First-principles data

r2SCAN predicts that a hydrogen–vacancy defect pair (H_i–V_Zn) in sphalerite (zinc sulfide) (charge -1, C3v symmetry, local vibrational mode: the highest of 3, mainly a stretch of S-H) has an anharmonic fundamental frequency in the independent-mode approximation of 2359 1/cm, an anharmonic first-overtone frequency of 4571 1/cm, an anharmonic fundamental frequency with H replaced by D of 1724 1/cm, an anharmonic H/D frequency ratio of 1.369 and a relative anharmonic shift from the harmonic wavenumber of -5.6 %.